DFT results

Compound & Symmetry & System & Method & Remark & Result \\
\hline
dehydrated amorphous SiO$_{2}$ with strained, exposed Si and a free OH density of 1.4 nm⁻² & - & band of the O-H stretch of OH bonded to Si (2 modes per cell), 1.5 nm² supercell & r2SCAN+rVV10 & such values missed their lab check in r2SCAN+rVV10; one small patch, and a learned potential made the glass & harmonic wavenumber (intensity-weighted mean) 3847 cm-1; anharmonic wavenumber (Morse estimate) 3661 cm-1; harmonic wavenumber with D in place of H 2801 cm-1 \\
vacancy of Sn beside a vacancy of S in free-standing monolayer 1T-SnS2 & - & - & r2SCAN+rVV10 & depends on the cell's size; not checked against measurements & formation energy when neutral (from α-Sn and α-S) 4.46 eV; formation energy when neutral (Sn-rich) 3.77 eV; formation energy when neutral (S-rich) 3.08 eV \\
amorphous InGaZnO$_{4}$ cooled from the melt at 270 K/ps & - & Ga atom (bonded to 4 O; 3.12 Å from the defect) at an O vacancy (charge +2; the missing O was bonded to 1 In, 1 Ga and 1 Zn; nearest metals In at 1.9 Å, Zn at 2.0 Å, Ga at 2.5 Å, Ga at 3.1 Å and Ga at 3.3 Å) & LAK on r2SCAN geometries & such values missed their lab check; a learned potential made the glass & quadrupole coupling C_Q of ⁷¹Ga 28.6 MHz \\
gaseous CoBr3⁻ & - & quartet, anion of: cobalt tribromide & ωB97X-D3(BJ) & - & Co-Br distance (center to ligand) 2.357 Å; Br-Co-Br angle 120 degrees \\
the aqueous reaction HF + SiF2(OSiH3)2 → SiF3(OSiH3) + SiH3(OH) & - & undissociated molecules at 1 mol/L in pure water, no explicit solvent & PBE0-D3(BJ)/SMD//B3LYP-D4 & checked against only a few measurements; the continuum hydrates HF too weakly & Gibbs energy of reaction at 25 °C -11.6 kJ/mol \\
RhI adsorbed on RhAl(110) exposing both Al and Rh atoms & - & - & RPBE//rev-vdW-DF2 & the same calculation in rev-vdW-DF2 missed its lab check & formation energy (against Rh(s), HI(g) and H2(g)) -0.79 eV \\
diamond-cubic germanium & #227 & Cu at a substitutional site ($\mathrm{Cu_{Ge}}$) & G0W0@r2SCAN + r2SCAN relaxation energies & an unsure finite-size correction; spin-orbit coupling matters here, and is left out; less sure for a partly filled d or f shell; a charge may not be stable; not converged with the cell's size; not checked against measurements & transition level above valence band (-2/-3) 0.76 eV \\
SrPb & #63 & r2SCAN cell and atomic positions, with b > a > c & LAK + Boltzmann transport with a constant mean free path & the same calculation in r2SCAN missed its lab check; a component's sign depends on the scattering that is assumed; so anisotropic that a polycrystal's value can lie far from the mean & ordinary weak-field Hall coefficient at 295 K (negative if electron-like) (field along a) -22.1 ×10⁻¹⁰ m³/C; ordinary weak-field Hall coefficient at 295 K (negative if electron-like) (field along b) 1.58 ×10⁻¹⁰ m³/C; ordinary weak-field Hall coefficient at 295 K (negative if electron-like) (field along c) -8.00 ×10⁻¹⁰ m³/C; ordinary weak-field Hall coefficient at 295 K (negative if electron-like) (averaged over directions) -9.50 ×10⁻¹⁰ m³/C \\
nickel & #225 & solute element Au at the (111)-oriented free surface, surface: vicinal (332) (unreconstructed), step: B (close-packed, triangular microfacet), terrace width: 11.3 Å, line density: 1 Au/7.3 Å of step, site: substitutional Au_Ni (top layer, mid-terrace) & PBEsol & converged only to about 0.04 eV & change in the work function from the clean surface's -0.01 eV \\
product complex for the gas-phase ligand-exchange reaction MoOCl$_{4}$ + AlH$_{3}$ → MoH(O)Cl$_{3}$ + AlH$_{2}$Cl & - & spin singlet & PW6B95-D3(BJ)//ωB97X-D3(BJ) (ωB97X-V for some structures) & not checked against measurements & enthalpy at 298 K relative to the separated reactants -204.7 kJ/mol \\
gas-phase oxygen transfer Rh(acac)(CO) + N2O → RhO(acac)(CO) + N2 & - & acac: acetylacetonate & ωB97M-V//ωB97X-D3(BJ) & spin-contaminated & Eckart tunneling factor at the highest transition state (100 °C, singlet path) 1.5; Eckart tunneling factor at the highest transition state (200 °C, singlet path) 1.3; Eckart tunneling factor at the highest transition state (300 °C, singlet path) 1.2; Eckart tunneling factor at the highest transition state (400 °C, singlet path) 1.1 \\
cesium-I & - & crystal structure from r2SCAN & r2SCAN & - & product ρλ of resistivity and mean free path (constant mean free path) 31.4 ×10⁻¹⁶ Ω m² \\
monoclinic zirconium oxide & #14 & Si on the Zr site ($\mathrm{Si_{Zr}}$), charge -1, spin 1/2, about C1 symmetry, nucleus: Si with 3 O at 1.66 to 1.69 Å, part of the defect and with the most spin & DD-PBE0 on HSE06 geometries & the isotropic part lacks core polarization & isotropic ²⁹Si hyperfine coupling a -1626 MHz; axial ²⁹Si hyperfine coupling b (A∥ = a + 2b) -59.6 MHz \\
CH$_{3}$CHCH adsorbed on CoSi$_{2}$(110) exposing both Co and Si atoms & - & - & RPBE//rev-vdW-DF2 & the same calculation in rev-vdW-DF2 missed its lab check & formation energy (against CH4(g) and H2(g)) 2.85 eV \\
gaseous Mo(CO)(PMe3)⁻ & - & doublet, anion of: carbonyl(trimethylphosphine)molybdenum & ωB97X-D3(BJ) & a ground state's spin is unsure & zero-point energy 3.343 eV \\
the aqueous conversion of [Fe(C2O4)(H2O)4] (octahedral, quintet, ligand bound by 2 carboxyl O) to [Fe(C2O4)(H2O)3] (trigonal bipyramidal, quintet, ligand bound by 2 carboxyl O) & - & balanced by liquid water; ligand, in any protonation state: oxalate & PBE0-D3(BJ)/SMD//B3LYP-D4 with no outer waters & not checked against measurements & standard Gibbs energy change at 25 °C 8.3 kJ/mol \\
chlorinated rutile TiO2(110), with 2.6 terminal Cl and 2.6 bridging Cl per nm² & - & surface O atom (bonded to 2 Ti; 1.2 Å below the surface's top heavy atom; one of 3 alike) & HSE06 ΔSCF on r2SCAN+rVV10 geometries & its lab check passed, but had no case like this & core-level O 1s binding energy (from the vacuum level, calibrated to one measured line) 536.36 eV; core-level O 1s binding-energy shift (relative to the substrate's own line) -0.32 eV \\
interstitial H at the (211) twin boundary in C11b MoSi$_{2}$ & - & areal solute density 1/0.85 nm⁻² & RPBE & not checked against measurements & Rice-Wang change in the work of separation per solute atom (negative if embrittling) (solute at its most stable site on either fracture surface) -0.94 eV \\
Rh single atom on pristine GaSe monolayer, free-standing & - & adsorption configuration, supercell of 64 atoms excluding the adatom & HSE06+rVV10 on r2SCAN+rVV10 geometries & - & highest filled level relative to the vacuum (on the atom's side) -5.97 eV; lowest empty level relative to the vacuum (on the atom's side) -3.98 eV \\
wurtzite aluminum nitride & #186 & Cl interstitial ($\mathrm{Cl_{i}}$), μ$_{i}$ = μ$_{i}$(pure element) for every species & r2SCAN with HSE06 band edges & a lower state may be missing; not converged with the cell's size; not checked against measurements & formation energy with Fermi level in mid gap 7.02 eV; most stable charge with Fermi level in mid gap 1 e \\
B2 LuZn & #221 & - & RPBE + Boltzmann transport with electron-phonon scattering & the same calculation in r2SCAN missed its lab check & phonon-limited resistivity at 295 K 20.0 μΩ cm; electron mean free path at 295 K, as ρλ over the phonon-limited resistivity 5.44 nm \\
wurtzite gallium(III) nitride & #186 & Ni interstitial ($\mathrm{Ni_{i}}$), N↑ − N↓ equivalent to 1 μB at q = +1 and 0 μB at q = 0 & DD-r2SCAN & from an extrapolated curve; such barriers missed their lab check, and real ones can be far lower & classical capture barrier from the configuration-coordinate curves (electron capture at charge +1) 0.05 eV; classical capture barrier from the configuration-coordinate curves (hole capture at charge 0) 1.83 eV \\
a free-standing (001) film of 6 cation layers cut from antipolar orthorhombic (Pbca) HfO2 & - & indexed on a 10.0 × 5.2 × 5.0 Å cell, at -1.5% biaxial strain, bare & r2SCAN+rVV10 & not checked against measurements & mean cation Bader charge in cation layer 1 (counted from the surface, mean of both faces) 2.58 e; mean cation Bader charge in cation layer 2 (counted from the surface, mean of both faces) 2.64 e; mean cation Bader charge in cation layer 3 (counted from the surface, mean of both faces) 2.65 e \\
loss of one B atom from adsorbed BOH to the Mo(321) surface, leaving OH* and B* & - & - & rev-vdW-DF2 & - & B-O distance in the transition state (breaking bond) 2.01 Å; magnitude of the transition state's imaginary frequency (rigid slab) 316 cm-1; net Bader charge on the adsorbate in the transition state -1.07 e; zero-point correction to the forward barrier -0.06 eV \\
gaseous InHMe & - & name: hydrido(methyl)indium & ωB97M-V//ωB97X-D3(BJ) & - & In 5p share of the extra electron's orbital in the relaxed anion 43 %; In 5s share of the extra electron's orbital in the relaxed anion 29 %; C 2p share of the extra electron's orbital in the relaxed anion 11 %; H 1s share of the extra electron's orbital in the relaxed anion 11 %; share of the extra electron's orbital in the relaxed anion that lies outside the free atoms' occupied shells 4 %; root-mean-square radius of the extra electron's orbital in the relaxed anion 2.2 Å \\
reaction OsF$_{4}$(g) + e⁻ → OsF$_{3}$(g) + F⁻(g) & - & - & r2SCAN-D4//ωB97X-D3(BJ) & not checked against measurements; a ground state's spin is unsure & thermochemical threshold energy at 0 K 1.19 eV \\
α-aluminium oxide & #167 & Zr on the Al site ($\mathrm{Zr_{Al}}$), charge -1, spin 1, about C3 symmetry, nucleus: O with 4 Al at 1.84 to 2.00 Å, 3.2 Å from the atom with the most spin, mean of 3 alike & DD-PBE0 on HSE06 geometries & - & isotropic ¹⁷O hyperfine coupling a -5.72 MHz; axial ¹⁷O hyperfine coupling b (A∥ = a + 2b) -0.77 MHz; quadrupole coupling eQVzz/h of ¹⁷O 2.24 MHz; net spin on the atom (in its Voronoi cell) 0.021 electrons \\
stack of monoclinic ZrO2(010) between TiN(001) electrodes & - & at interface 1 & LAK & one small model of the interface; the same calculation in HSE06 failed its lab check & electron barrier from the Fermi level to the oxide's CBM 0.39 eV \\
β-silicon nitride & #176 & N vacancy ($\mathrm{V_{N}}$), N sublattice position coordinated by 3 Si atoms, mean separation 1.73 Å, total spin magnetization 1 μB (charge state +2), 0 μB (charge state +1) & DD-r2SCAN & one charge is never the lowest (negative U); such values missed their lab check & vertical emission energy if radiative (electron capture at charge +2) 4.53 eV; vertical photoionization energy (hole release from charge +2) 2.42 eV \\
bare NiAl(110) & - & C atom (in CH3Cl2Si; bonded to 3 H and Si) of reacted SiMeCl3 (split into CH3Cl2Si (on Ni) and Cl (on Al and Ni)), coverage 1.08 per nm² & r2SCAN ΔSCF on r2SCAN+rVV10 geometries & its lab check passed, but had no case like this; other products may be lower & core-level C 1s binding energy (from the Fermi level, calibrated to one measured line) 283.99 eV \\
acetic acid adsorbed on bare hexagonal La2O3(0001) & - & non-dissociative adsorption, θ = 0.83 nm⁻² & HSE06-D3//r2SCAN+rVV10 & at best metastable, as a reacted form is lower in r2SCAN+rVV10 & adsorption energy (negative if bound) -1.15 eV \\
hydrogen-passivated silicon (110) surface & - & reaction SnCl4(g) + H* → SnCl3* + HCl(g) (exchange with a surface group; the two bonds swap partners) at a surface Si atom, surface cell area 1.25 nm² & transition-state theory on HSE06-D3(BJ)//r2SCAN+rVV10 with a ωB97M-V cluster correction & not checked against measurements & log10 of the rate constant of crossing the barrier in s⁻¹ (from the adsorbed state, 800 °C) 3.0; log10 of the rate constant of crossing the barrier in s⁻¹ (from the adsorbed state, 1000 °C) 4.6 \\